At the r2SCAN meta-GGA level, a Zn atom (neighbours O at 1.85, 1.89 and 1.93 Å; nearest metal Ga at 3.00 Å; 3.32 Å from the defect) at an O vacancy (charge +2; the missing O was bonded to 1 Ga and 2 Zn; nearest metals Zn at 1.9 Å, Ga at 2.1 Å, Zn at 2.6 Å, Zn at 2.8 Å and Zn at 3.3 Å) in amorphous InGaZnO₄ (a-InGaZnO₄) (remark: such values missed their lab check; a learned potential made the glass) shows a quadrupole coupling C_Q of ⁶⁷Zn of 46.0 MHz and a field-gradient asymmetry η of 0.46.